Simulation summary

HSE06 gives Ni5CuSb2 (R3m) (R3m order with 75% unlike pairs) (remark: doubtful: it includes the strain energy of another functional's geometry) an energy measured from that of the R3̄m ordering with an unlike-pair fraction of 100% of 87.19 meV atom⁻¹.

PET-OMAD-S (machine-learned potential) gives La₄ZnAg₂Ga (#166) (R3̄m ordered phase, 50% dissimilar pairs) an energy measured from that of the R3̄m ordering with an unlike-pair fraction of 100% of -11.90 meV atom⁻¹.

BEEF-vdW gives Co₂PtAl₄ (#160) (R3m ordered phase, 50% dissimilar pairs) (remark: doubtful: it includes the strain energy of another functional's geometry) an energy measured from that of the R3̄m ordering with an unlike-pair fraction of 100% of -49.63 meV atom⁻¹.

HSE06 predicts that TiNb₂Ru₄Al (#160) (R3m ordered phase, 25% dissimilar pairs) (remark: doubtful: it includes the strain energy of another functional's geometry) has an energy measured from that of the R3̄m ordering with an unlike-pair fraction of 100% of 10.37 meV atom⁻¹.